Mg2SnBi [P4/mmm, no. 123] | r2SCAN+rVV10 | field gradient Vzz (Mg) 0.20 ×10²¹ V/m² | field gradient's asymmetry (Mg) 0.33 | quadrupole coupling size (Mg) 0.941 MHz | highest NQR line (Mg) 0.276 MHz | field gradient Vzz (Sn) -9.10 ×10²¹ V/m² | field gradient's asymmetry (Sn) 0.00
FrH2PO2 [Pnma] | r2SCAN meta-GGA | field gradient Vzz (Fr) 7.63 ×10²¹ V/m² | field gradient's asymmetry (Fr) 0.73 | field gradient Vzz (P) -2.31 ×10²¹ V/m² | field gradient's asymmetry (P) 0.34 | field gradient Vzz (O) 7.13 ×10²¹ V/m² | field gradient's asymmetry (O) 0.19
TiRh6Zn5 [Cmmm, no. 65] | r2SCAN meta-GGA | field gradient Vzz (Ti) -0.19 ×10²¹ V/m² | field gradient's asymmetry (Ti) 0.05 | quadrupole coupling size (Ti) 1.15 MHz | highest NQR line (Ti) 0.247 MHz
CaLa3Se4 [Pm-3m, no. 221] | r2SCAN+rVV10 | field gradient Vzz (Ca) 0.00 ×10²¹ V/m² | field gradient Vzz (La) -1.18 ×10²¹ V/m² | field gradient's asymmetry (La) 0.00 | quadrupole coupling size (La) 5.90 MHz | highest NQR line (La) 1.26 MHz